Computed values

* Pt2Ge [I4/mmm], Bi on the Ge site (Bi_Ge), 1 out of 8: SCAN+rVV10 (remark: doubtful: it includes the strain energy of another functional's geometry) substitutional energy 2.37 eV
* pyrite-type palladium diselenide, Nb on the Pd site (Nb_Pd), 1 out of 8: SG4 (remark: doubtful) substitutional energy -0.59 eV
* Hf4PdGa [P4/mcc], In on the Pd site (In_Pd), 1 out of 4: DFT-HSE06 (remark: doubtful: it includes the strain energy of another functional's geometry) substitutional energy 1.45 eV
* Al3P2Sb [I-4m2], Hg on the Al site (Hg_Al) (next to 2 P and 2 Sb), 1 out of 15: DFT (LDA) (remark: doubtful: it includes the strain energy of another functional's geometry) substitutional energy 1.18 eV
* 4Hb-TaSe2 [P63/mmc], Cl substituting for Se (site 1 of 2), 1 in 24: r2SCAN+D3(BJ) substitutional energy -0.67 eV
* Rb2MgMnF6 [P4/mmm], Zn on the Mg site (Zn_Mg), 1 out of 4: optB88-vdW (remark: not the ground state; doubtful: it includes the strain energy of another functional's geometry) substitutional energy 3.68 eV
* Sc5CSe4 [I4/m], Br on the Se site (Br_Se), 1 out of 12: DFT (LDA) (remark: doubtful: it includes the strain energy of another functional's geometry) substitutional energy 0.85 eV
* Ca2Pt4Zn3Sn [P-4m2], Li on the Zn site (Li_Zn) (5-fold site), 1 out of 12: DFT-r2SCAN substitutional energy 0.42 eV
* chalcopyrite CdSnAs2 [I-42d], Li substituting for Cd, 1 in 8: DFT-PBEsol (remark: doubtful) substitutional energy -0.11 eV
* ZrCuAl2 [C2/m], Nb on the Zr site (Nb_Zr) (16-fold site), 1 out of 9: DFT-PBEsol substitutional energy 0.58 eV
* TaNb2CrN2 [P4/nmm], Mn substituting for Cr, 1 in 8: DFT-r2SCAN substitutional energy 0.35 eV
* YHg3 [P63/mmc], Ag on the Hg site (Ag_Hg), 1 out of 18: DFT-PBEsol substitutional energy 0.25 eV